Computed values

Crystal  Symmetry  Case  Theory  Remark  Result
amorphous In-Ga-Zn oxide (In:Ga:Zn = 2:1:3)  -  O atom (bonded to 2 In and 1 Zn; 3.24 Å from the defect) at an O vacancy holding one H (charge -1; as H on metal; the missing O was bonded to 3 In; nearest metals In at 2.1 Å, In at 2.6 Å, In at 2.6 Å, Ga at 2.6 Å and Ga at 3.1 Å)  r2SCAN  such values missed their lab check; a learned potential made the glass; the structure isn't a minimum in HSE06; it may ionize in a larger cell; metals trap two of the electrons, and in HSE06 such forms are almost never as stable as charge +1  oxygen-17 quadrupolar coupling C_Q 4.22 MHz; asymmetry parameter η of the electric field gradient tensor 0.58
zinc-blende CdTe  F-43m  Re on Cd's site, net spin 0 μB at charge +1 and 1 μB at charge 0, in a metastable form at charge 0  HSE06  a lower electronic state was found; such values missed their lab check  reorganization energy in charge state +1, from the optimized geometry of charge state 0 0.24 eV; S (q = +1, from the q = 0 geometry) 25; ħΩ (charge +1, +1/0 configuration coordinate) 9 meV; reorganization energy in charge state 0, from the optimized geometry of charge state +1 0.23 eV; S (q = 0, from the q = +1 geometry) 24; ħΩ (charge 0, +1/0 configuration coordinate) 9 meV
CH2OH on Ru(0001) precovered with C(CH2)3 (trimethylenemethane) at 2.9 per nm²  -  1.02 nm² cell, tmm: trimethylenemethane  rev-vdW-DF2  -  net charge of the adsorbed species by Bader analysis -0.33 e; work function change upon adsorption, ΔΦ -0.01 eV; top harmonic vibrational frequency of the adsorbed species 3492 cm-1
α-cristobalite SiO2(101) with 4.9 single silanols per nm²  -  reaction O-Co(C5H5)* + H2S → O-Co(SH)* + CpH (co-reactant's ligand exchange; following O-H* + CoCp2 → O-Co(C5H5)* + CpH; the grafted Co is bonded to one O and one OH of the surface), 1.63 nm² cell  ωB97M-V//r²SCAN+rVV10  r2SCAN+rVV10 missed its lab check on barriers; a higher saddle may lie on the way; a spin crossing wasn't calculated; the reference surface isn't in its lowest form  energy barrier measured from the adsorbed state 1.16 eV; reverse activation energy from the adsorbed products 0.70 eV; energetic span δE, max(E_j − E_i) with state j after state i, desorption included 1.16 eV
hydroxyl-covered monoclinic HfO2(-111) with OH densities of 2.3 nm⁻² (terminal) and 2.3 nm⁻² (bridging)  -  Hf atom (in C8H18HfO2; bonded to 2 O, and to 3 O of the surface) of the adsorbed product of the step O-H* + O-Hf(OtBu)3* → (O)2Hf(OtBu)2* + tBuOH (earlier: Hf(OtBu)4 binds at O-H and loses OtBu as tBuOH), adsorbate coverage of 0.76 per nm²  PBEsol ΔSCF on r²SCAN+rVV10 geometries  its lab check passed, but had no case like this; the product may have lower forms; less sure for a transition metal in a compound  ΔE_B(Hf 4f7/2) relative to the substrate line -0.31 eV
reaction H2* + Cl* → HCl* + H* on Ni-terminated δ-Ni2Si(100) (axes b < a < c) precovered with 5.7 Cl per nm²  -  supercell area of 1.05 nm²  RPBE//rev-vdW-DF2  not checked against measurements; an adsorbed state may be short-lived  reaction energy for separately adsorbed reactants and products 0.30 eV
c-silicon  -  substitutional Pt dopant neighboring a substitutional Te dopant (PtSi–TeSi), charge +1, spin 1/2, about Cs symmetry, nucleus: Si with 4 Si at 2.35 to 2.37 Å, 3.88 Å from the atom with the most spin, mean of 2 alike  PBEsol on HSE06 geometries  the isotropic part lacks core polarization  isotropic HFCC of ²⁹Si -25.3 MHz; axial component b of the ²⁹Si hyperfine tensor (A∥ = a + 2b) -4.09 MHz
NiSi2 (nickel disilicide)  -  (3 7 5) face, CaF₂ structure, non-reconstructed, cut off-axis from (111), complete Si–Ni–Si sandwich atop each terrace, step-edge termination with the third lowest PBEsol energy midway between the Si-rich and Ni-rich limits, fewest neighbors on Ni (4), 1 fewer Si per edge repeat than bulk and terraces account for  RPBE on rescaled PBEsol geometries  not checked against measurements  work function φ 4.45 eV